Simulation summary

crystal & symmetry & system & theory & remark & result \\
\hline
monoclinic ZrO$_2$ & P2$_1$/c & Ru$_{\mathrm{Zr}}$, charge +2, spin 1, about C1 symmetry, nucleus: Ru with 7 O at 1.84 to 2.15 Å, part of the defect and with the most spin & PBEsol on HSE06 geometries & transition-metal guests' couplings missed their lab check; the ground state is unsure; the orbital term is left out, and may be large & A$_{iso}$(¹⁰¹Ru) 40.0 MHz; dipolar hyperfine coupling T of ruthenium-101 (A∥ = a$_{iso}$ + 2T) -8.09 MHz \\
β-Si$_3$N$_4$ & - & Ti$_{\mathrm{Si}}$–Mg$_{\mathrm{Si}}$ complex, charge -1, spin 1/2, about C1 symmetry, nucleus: Ti with 4 N at 1.77 to 1.91 Å, part of the defect, 4.59 Å from the atom with the most spin & PBEsol on HSE06 geometries & transition-metal guests' couplings missed their lab check & A$_{iso}$(⁴⁷Ti) 0.19 MHz; dipolar hyperfine constant T for ⁴⁷Ti (A∥ = a$_{iso}$ + 2T) -0.02 MHz \\
In-Ga-Zn oxide (amorphous, 2:3:1 metal atomic ratio) & - & O atom (neighbours Ga at 1.87 Å (which has 4 O), Ga at 1.93 Å (4 O), Ga at 1.94 Å (5 O); 2.69 Å from the defect) at an O vacancy (charge +2; the missing O was bonded to 1 In, 2 Ga and 1 Zn; nearest metals Zn at 2.2 Å, Ga at 2.3 Å, Ga at 2.3 Å, In at 2.5 Å and Ga at 3.3 Å) & LAK with a full core hole on r2SCAN geometries & such values missed their lab check; a learned potential made the glass; includes a lasting rearrangement of the glass & O K-edge absorption onset shift relative to the same atom without the defect -0.69 eV; ΔE$_{centroid}$ (O K-edge XAS, relative to the same atom without the defect) -0.29 eV \\
extra magnesium atom in amorphous SiOₓ where x = 1.75 & - & charge +2, Fermi level at mid-gap, mean over cells' lowest sites & PBEsol on r2SCAN geometries & not checked against measurements; the glass is a bond-switching model & E$_{sol}$ vs. bulk Mg 1.30 eV; solution energy relative to a free magnesium atom -0.41 eV \\
Ru & P6$_3$/mmc & interstitial C paired with Mn substituting for Ru, 96-site supercell, 3.34 Å apart, sharing 3 host neighbours, C beside 6 Ru & DFT (r2SCAN) & the functionals find different magnetic states & Mn magnetic moment 3.27 μ_B; C magnetic moment 0.00 μ_B \\
glassy InGaZnO$_4$ & - & O atom (neighbours Ga at 1.91 Å (which has 4 O), In at 2.13 Å (3 O), In at 2.20 Å (5 O); 2.96 Å from the defect) at an O vacancy holding one H (charge 0; as H on metal; the missing O was bonded to 3 In and 1 Zn; nearest metals Zn at 1.8 Å, In at 2.2 Å, In at 2.4 Å, In at 2.4 Å and Ga at 3.7 Å) & DFT (r2SCAN) & not checked against measurements; a learned potential made the glass; it may ionize in a larger cell; this form is never the stable one in HSE06 & ¹⁷O isotropic hfcc -50.8 MHz; ¹⁷O hyperfine coupling A$_{xx}$ (smallest-magnitude principal value) -36.6 MHz; principal ¹⁷O hyperfine coupling constant of intermediate magnitude -37.0 MHz; largest-magnitude ¹⁷O A-tensor principal component -78.9 MHz \\
second intermediate in the aqueous cleavage of the Si-O bond of Si(CF3)(OH)2-OSiH3 (a cluster model of a low-k film or a silane's monolayer) by H3PO4 & - & 3 further explicit waters, etchant at 1 mol/L, associative path; at this point: adduct & ωB97M-V/SMD//B3LYP-D4 & - & WBI(Si–O_leaving) 0.39; IAO atomic charge at the Si centre 1.75 e; IAO atomic charge on the departing O atom -0.85 e \\
pristine copper (100) substrate & - & N atom (in H3N2; bonded to H and N, and to 2 Cu of the surface) of the adsorbed product of the step N2H4 → NHNH2* + H* (N2H4 dissociates at a bond to H), coverage 0.99 per nm² & r2SCAN on r2SCAN+rVV10 geometries & the product may have lower forms & Bader effective charge of nitrogen in the ground state -0.84 e; final-state Bader charge of N, including the core-hole charge -0.86 e; Bader electron gain ΔN of the adsorbate in response to core ionization (overestimates the transferred charge) 0.56 \\
AlN(0001) surface with three F atoms per four surface Al atoms & - & C atom (bonded to 3 H and Si) of intact adsorbed SiMe3Cl, coverage 1.00 per nm² & HSE06 ΔSCF on r2SCAN+rVV10 geometries & not checked against measurements; the slab has an unscreened polarization field; at best metastable, as a reacted form is lower; a bond of the surface opens & C 1s core-electron binding energy shift (ΔCEBE) from the C site with 3 H and one Si as bonded neighbours in an isolated SiMe3Cl molecule 0.61 eV \\
interstitial O near the interface of HfO2/SiO2 on Si(110) & - & 3.5 Å into the amorphous HfO2 from interface 3, the second interface of SiO2 with HfO2, bonded to 1 Hf + 1 Si at charge 0, bonded to 2 Hf + 1 Si at charge -2, Fermi level at the VBM of Si, against O2 molecules & DFT (r2SCAN) & one site in one model; its depth differs with its charge; not checked against measurements & ΔH$_f$ (q = -2) -0.33 eV \\
gas-phase dissociative ionization e⁻ + IrCp(vtms) → Ir(vtms)⁺ (rearranged) + Cp + 2 e⁻ & - & vtms: vinyltrimethylsilane & ωB97M-V//ωB97X-D3(BJ) & not checked against measurements & thermochemical threshold E$_{th}$(0 K) 10.27 eV \\
O-covered InP(110) at a coverage of 2.0 O atoms/nm², starting from the clean surface & - & 1.47 nm² cell & r2SCAN+rVV10 & a rebuilt layer, which a real surface needn't reach; this method missed its lab check on level shifts & E$_{VBM}$ − E$_{vac}$ for the upper half of the slab -5.45 eV; conduction band edge of the slab's upper half on the absolute (vacuum) scale -4.09 eV \\
Ge vacancy with added 2 H near the interface of pseudomorphic Si0.5Ge0.5 on Si(001) & - & 3.5 Å into the Si0.5Ge0.5 from interface 1 & DFT (r2SCAN) & one site in one model; not checked against measurements & reaction energy ΔE of passivation by atom exchange with H$_2$ molecules, for a Fermi level in the middle of the Si$_{0.5}$Ge$_{0.5}$ band gap (ΔE < 0 if exothermic) -1.13 eV \\
GeO$_2$ with an amorphous structure & - & reaction Ge-O + NH3 → Ge-NH2 + H-O of one molecule with one Ge-O bond, at one 1.76 Å bond picked as typical, with the attacked Ge bonded to O at 1.76, O at 1.76, O at 1.76 and O at 1.77 Å, and the leaving O to 2 Ge at an angle of 126° to the bond & transition-state theory on r2SCAN+rVV10 & not checked against measurements; a learned potential made the glass; other bonds change too; may be several orders of magnitude too high; the highest of 2 saddles; includes the molecule's move from another atom, where it may react more easily; a higher saddle may lie on the way; no tunnelling or back reaction & log₁₀ of the elementary-step rate constant in s⁻¹ once the molecule has reached the bond, at 25 °C -17.9 \\
the gas-phase protolysis W(CH3)5(NH2) + NH3 → W(CH3)4(NH2)2 + CH4 & - & - & PW6B95-D3(BJ)//ωB97X-D3(BJ) & the same calculation in ωB97M-V missed its lab check on transition metals' reaction enthalpies & heat of reaction ΔH at 298 K -99.8 kJ mol⁻¹ \\
pristine Mo(110) slab & - & band of the umbrella of CH3 bonded to three Mo (mixed with the antisymmetric deformation of CH3 bonded to three Mo; one mode per cell) at the reacting site after the step AlMe2(OiPr) → AlMe(OiPr)* + Me*, 1.1 nm² cell & r2SCAN+rVV10 & not checked against measurements; the product may have lower forms & per-cell infrared absorption intensity for light polarized normal to the surface 10 km/mol \\
SnCl$_4$ adsorbed at the bare (-111) face of monoclinic HfO$_2$ & - & coverage 0.76 per nm², intact & rev-vdW-DF2//r2SCAN+rVV10 & not checked against measurements & energy of adsorption, negative when adsorption is favorable -2.33 eV \\
amorphous InZnO_x (In/Zn = 1/2) & - & O atom (bonded to 3 Zn; 2.85 Å from the defect) at an O vacancy holding one H (charge +1; as H on metal; the missing O was bonded to 3 Zn; nearest metals Zn at 1.7 Å, Zn at 1.8 Å, Zn at 2.7 Å, Zn at 2.9 Å and Zn at 3.2 Å) & DFT (r2SCAN) & not checked against measurements; a learned potential made the glass; without the cell's charged background, about 0.2 eV higher per unit of positive charge; with the core hole its sign may differ & O 1s XPS binding energy shift (initial-state approximation) referenced to the mean of all O sites in the defect-free film -0.29 eV; initial-state O 1s core-level shift (CLS) from the same atom's binding energy in the pristine structure 0.10 eV \\
atomic nitrogen on the aluminum/cobalt-terminated CoAl(110) surface precovered with iodine at 3.3 atoms/nm² & - & 0.91 nm² cell & optB88-vdW//rev-vdW-DF2 & the same calculation in rev-vdW-DF2 missed its lab check on clean surfaces & formation energy referenced to gas-phase NH$_3$ and H$_2$ 0.17 eV; ΔE$_{ads}$ relative to the clean surface (positive = weaker adsorption) 0.16 eV \\
acid attack by aqueous H$_3$O⁺ on Si(OH)$_3$-OH that hydrolyzes its Si-O bond & - & 2 further explicit waters, etchant at 1 mol/L, associative path & LC-ωPBE-D3(BJ)/SMD//B3LYP-D4 & this method missed its lab check; probably too high, as the hydronium must stay beside the bond & G$_{rel}$ of the reactant complex (RC) at 25 °C, with the infinitely separated reactants set to zero 31.4 kJ mol⁻¹; free energy of the Si–O bond-forming transition state TS1 relative to the isolated reactants at 25 °C 56.9 kJ mol⁻¹; G(adduct intermediate) − G(separated reactants) at 25 °C 52.7 kJ mol⁻¹; Gibbs energy of the Si–O cleavage/H-transfer transition state TS2 at 25 °C relative to the reactants at infinite separation 59.3 kJ mol⁻¹; relative Gibbs energy of the post-reaction complex (25 °C, separated reactants as zero) 31.3 kJ mol⁻¹ \\
gaseous W(O)Me2 & - & name: dimethyloxotungsten & G0W0@ωB97X-D3(BJ)//ωB97X-D3(BJ) & not checked against measurements; a ground state's spin is unsure & E$_B$ of occupied level 13 (numbered from the HOMO, degenerate levels grouped) 27.9 eV \\
C2/m β-Ga$_2$O$_3$ as a free-standing (100) film of 6 cation layers & - & indexed on a 12.2 × 3.0 × 5.8 Å cell, 2×1 cell, bare, doped with 2 N for O and 1 O vacancy per 35 Å² cell, dopants in the second cation layer & r2SCAN on r2SCAN+rVV10 geometries & the same calculation in r2SCAN+rVV10 missed its lab check & dopant segregation energy with respect to the film centre (negative if favourable) 0.379 eV per N \\
a single Os adatom on Pt(100) & - & - & r2SCAN+rVV10 & the adatom is metastable, as it's lower once it enters or rearranges the surface & energy change on exchange with a surface atom -0.380 eV \\
In-Ga-Zn oxide (amorphous, 2:1:2 metal atomic ratio) & - & O atom (bonded to 1 Ga and 2 Zn; 3.06 Å from the defect) at interstitial H (charge -1; as a hydroxyl; nearest metals Ga at 2.3 Å, Zn at 2.4 Å, In at 2.9 Å, Zn at 3.1 Å and In at 3.3 Å) & DFT (r2SCAN) & such values missed their lab check; a learned potential made the glass; the structure isn't a minimum in HSE06; metals trap two of the electrons, and in HSE06 such forms are almost never as stable as charge +1; includes a lasting rearrangement of the glass & NQCC C_Q for ¹⁷O 3.98 MHz; EFG asymmetry parameter η 0.50 \\
Zn/W co-substituted wurtzite GaN with cation-site fractions of 37.5% Zn and 12.5% W & - & stress-free, one quasi-random Ga24Zn18W6N48 cell, uniform polarization reversal through the layered hexagonal structure & r2SCAN+rVV10 & an electronic state is unsure & transition-state cell volume normalized per cation site 23.07 Å³; ratio of lattice constants c/a at the transition state 1.421 \\
Ti(N(CH3)2)2Cl2 adsorbed on Si-terminated C54-TiSi2(111) precovered with 8.8 Si per nm² & - & 1.36 nm² cell & r2SCAN+rVV10//rev-vdW-DF2 & the same calculation in rev-vdW-DF2 missed its lab check on clean surfaces; it binds differently on the clean surface & ΔE$_{ads}$ relative to the clean surface (positive = weaker adsorption) 0.84 eV \\
the reaction HCOOH* → HCOO* + H* on Rh(211) precovered with 1.7 (Cp) per nm² & - & 1.78 nm² cell & rev-vdW-DF2 & this method missed its lab check on clean surfaces' barriers; the search may have missed a lower arrangement of the layer & barrier height from the adsorbed reactant to the transition state 0.27 eV; reverse barrier referenced to the products adsorbed separately 1.21 eV \\
hydrogen-passivated Ge(100)-2×1 surface with one hydrogen atom on each dimer atom & - & etch step (*Ge)2Ge(OH)2 + H2O(g) → (*Ge)Ge(OH)3 + *GeH (H2O breaking the Ge-Ge back bond; once the site has reacted with 1 H2O), 1.28 nm² cell & transition-state theory on HSE06-D3(BJ)//r2SCAN+rVV10 & r2SCAN+rVV10 missed its lab check on barriers & log₁₀ of the barrier-crossing rate (s⁻¹ per free site) from the gas phase at 25 °C and 1 Torr -16.8; log₁₀ of the barrier-crossing rate (s⁻¹ per free site) from the gas phase at 250 °C and 1 Torr -8.4; log₁₀ of the barrier-crossing rate (s⁻¹ per free site) from the gas phase at 600 °C and 1 Torr -3.8; log10 of the forward rate constant (s⁻¹) at 25 °C, starting from the adsorbed reactant -13.2; log10 of the forward rate constant (s⁻¹) at 250 °C, starting from the adsorbed reactant -1.9; log10 of the forward rate constant (s⁻¹) at 600 °C, starting from the adsorbed reactant 4.1 \\
the reaction NiCp(NO)* → Ni(NO)* + (Cp)* on Ni/Si-terminated NiSi(111) precovered with 4.3 I per nm² & - & 1.16 nm² cell & harmonic transition-state theory on RPBE//rev-vdW-DF2 & the saddle has no imaginary mode on a rigid slab; the layer rearranges into a higher form than its reference, and a lower one may exist; DFT didn't follow the whole path; the saddle is mainly another motion than the bond's breaking; may be too fast, as any rise to the separated fragments isn't counted; further bonds break past the saddle & decadic logarithm of the reactive sticking coefficient at 300 °C in the absence of blocking by the layer -23.0 \\
clean anatase TiO$_2$(101) surface & - & surface Ti atom (bonded to 5 O, and to F of the adsorbate; 0.5 Å below the adsorbate-free surface's top heavy atom; one of 2 alike) beside reacted NF3 (split into NO (with O from the slab, with no bond to the surface) and 3 × F (on Ti)), coverage 0.86 per nm² & PBEsol ΔSCF on r2SCAN+rVV10 geometries & its lab check passed, but had no case like this; its calibration, in a metal, may not carry over; other products may be lower; less sure for a transition metal in a compound & BE(Ti 2p3/2) relative to E$_{vac}$ of the surface prior to adsorption (single-line experimental calibration) 463.25 eV \\
alpha-Al$_2$O$_3$ & - & Hf$_{\mathrm{Al}}$–Ge$_{\mathrm{Al}}$ complex, in its lowest form at each charge & hybrid DFT (HSE06) & not checked against measurements & P$_{min}$ (q = 0), lowest principal value of the elastic dipole tensor P$_{ij}$ (P > 0 for expansion) 27.5 eV; intermediate eigenvalue of the elastic dipole tensor in charge state 0 (positive for lattice expansion) 34.2 eV; largest eigenvalue of the defect force-dipole tensor at charge 0 (positive when the defect expands the lattice) 34.2 eV \\
Si$_2$H$_6$* → SiH$_3$SiH$_2$* + H* on the Si-terminated CoSi$_2$(111) surface with 1.3 iPr-amd/nm² preadsorbed & - & 1.49 nm² cell, iPr-amd: N,N'-diisopropylacetamidinate & optB88-vdW//rev-vdW-DF2 & not checked against measurements & reaction energy with each species adsorbed separately -0.69 eV \\